formula & symmetry & theory & result \\
\hline
Ir$_{3}$Lu$_{2}$Li$_{7}$ & P4/mmm, no. 123 & r²SCAN & mass per unit volume 7.50 g cm⁻³; energy above the lowest-energy combination of other phases 67 meV per atom; atomization energy per atom 3.76 eV atom⁻¹; electronic density of states at the Fermi level N(E$_{F}$) 0.32 per eV per atom \\
AuRbTe & Cmcm, no. 63 & r2SCAN+rVV10 & mass per unit volume 5.82 g cm⁻³; energy above the lowest-energy combination of other phases 26 meV per atom; atomization energy per atom 3.10 eV atom⁻¹ \\
Cd$_{3}$Y & Pm$\bar{3}$m, no. 221 & r²SCAN & mass per unit volume 7.46 g cm⁻³; energy above the lowest-energy combination of other phases 53 meV per atom; atomization energy per atom 2.11 eV atom⁻¹; electronic density of states at the Fermi level N(E$_{F}$) 0.87 per eV per atom \\
Al$_{2}$Ni & Fm$\bar{3}$m, no. 225 & PBEsol & mass per unit volume 4.19 g cm⁻³; electronic density of states at the Fermi level N(E$_{F}$) 0.43 per eV per atom \\
IrScHCl & Cmcm, no. 63 & r2SCAN+rVV10 & mass per unit volume 6.07 g cm⁻³; energy above the lowest-energy combination of other phases 381 meV per atom; atomization energy per atom 4.80 eV atom⁻¹; electronic density of states at the Fermi level N(E$_{F}$) 0.48 per eV per atom \\
ScOCl & Pmmn, no. 59 & r2SCAN+D4 & mass per unit volume 2.87 g cm⁻³; energy above the lowest-energy combination of other phases 13 meV per atom \\
Be$_{2}$PdNi$_{2}$ & I4/mmm, no. 139 & r²SCAN & mass per unit volume 8.02 g cm⁻³; energy above the lowest-energy combination of other phases 57 meV per atom; atomization energy per atom 4.57 eV atom⁻¹; electronic density of states at the Fermi level N(E$_{F}$) 0.46 per eV per atom \\
ThLa$_{3}$ & I4/mmm, no. 139 & r2SCAN+rVV10 & mass per unit volume 7.92 g cm⁻³; energy above the lowest-energy combination of other phases 53 meV per atom; atomization energy per atom 4.71 eV atom⁻¹ \\
MgIr2 & P63/mmc & r²SCAN & mass per unit volume 14.00 g cm⁻³; energy above the lowest-energy combination of other phases 16 meV per atom; atomization energy per atom 5.64 eV atom⁻¹; electronic density of states at the Fermi level N(E$_{F}$) 0.73 per eV per atom \\
NaBiMgO4 & Imma & r²SCAN & mass per unit volume 5.66 g cm⁻³; energy above the lowest-energy combination of other phases 33 meV per atom; atomization energy per atom 4.08 eV atom⁻¹ \\
K$_{4}$P$_{3}$H$_{7}$ & R3, no. 146 & r²SCAN & mass per unit volume 1.36 g cm⁻³; energy above the lowest-energy combination of other phases 33 meV per atom; atomization energy per atom 2.45 eV atom⁻¹ \\
AuPdTa & Ama2, no. 40 & r²SCAN & mass per unit volume 16.44 g cm⁻³; energy above the lowest-energy combination of other phases 20 meV per atom; atomization energy per atom 5.46 eV atom⁻¹; electronic density of states at the Fermi level N(E$_{F}$) 0.31 per eV per atom \\
NbBrCl$_{3}$ & C2/m, no. 12 & r2SCAN+rVV10 & mass per unit volume 3.63 g cm⁻³; energy above the lowest-energy combination of other phases 2 meV per atom; atomization energy per atom 3.92 eV atom⁻¹ \\
AgYCaS$_{3}$ & R3m, no. 160 & r²SCAN & mass per unit volume 3.95 g cm⁻³; atomization energy per atom 4.83 eV atom⁻¹ \\
Mo$_{2}$ZrC & I4/mmm, no. 139 & r²SCAN & mass per unit volume 8.28 g cm⁻³; energy above the lowest-energy combination of other phases 13 meV per atom; atomization energy per atom 6.63 eV atom⁻¹; electronic density of states at the Fermi level N(E$_{F}$) 0.25 per eV per atom \\
PdLuGe & P$\bar{6}$2m, no. 189 & r²SCAN & mass per unit volume 10.71 g cm⁻³; energy above the lowest-energy combination of other phases 16 meV per atom; atomization energy per atom 5.08 eV atom⁻¹; electronic density of states at the Fermi level N(E$_{F}$) 0.50 per eV per atom \\